Calculated properties

clean Ru(0001) surface, reaction Ru(EtCp)2 → C14H17Ru* + H* (by C-H scission; Ru(EtCp)2 = bis(ethylcyclopentadienyl)ruthenium) at a full inhibitor layer of (3-aminopropyl)triethoxysilane (bound by APTES → SiC9H22NO3* + ½ H2; 1.3 per nm²), less one molecule per cell,, supercell area of 1.57 nm²
functional: r²SCAN+rVV10
remark: not checked against measurements; a higher saddle may lie on the way
energy of the transition state with respect to the separated reactants: -1.58 eV
surface reaction barrier starting from the adsorbed state: 0.24 eV
ΔE‡ shift of the TS level by the inhibitor (inhibited − uninhibited, best site on each): 0.71 eV